BaHgGeS4 [Ama2]
functional: r2SCAN+rVV10
average atomic basin volume of barium from Bader analysis: 26.9 Å³
average atomic basin volume of mercury from Bader analysis: 24.5 Å³
average atomic basin volume of germanium from Bader analysis: 12.6 Å³
average atomic basin volume of sulfur from Bader analysis: 29.9 Å³

C10H10Cl6CoN2 [P-1]
functional: HSE06
theoretical Eg^dir: 3.45 eV

NaLi2CeSb2 [P-3m1]
functional: HSE06
theoretical Eg^dir: 0.88 eV

CaLa2FeO6 [P-1]
functional: r2SCAN+U
formation energy per atom: -3.0 eV/atom